{"formula": "zircon (ZrSiO4)", "case": "P–N complex (P_Si–N_O), charge -1, spin 1/2, about C1 symmetry, nucleus: Zr with 8 O at 2.20 to 2.32 Å, with the most spin", "xc": "DFT-HSE06", "remark": "hardly checked against measurements for such a metal; this charge is never the stable one; the orbital term is left out, and may be large; the isotropic part lacks core polarization", "axial ⁹¹Zr hyperfine coupling b (A∥ = a + 2b) [MHz]": 27.4}